DFT results

According to TASK, a Si dangling bond (backed by three Si, a centre of the Pb family) near the interface of SiO2 on (110) silicon (model 2) (2.2 Å into the Si from interface 2) (remark: one site in one model; the same calculation in HSE06 failed its lab check) has a thermodynamic charge-state transition energy (0/-1) from the top of the silicon valence band of 0.60 eV.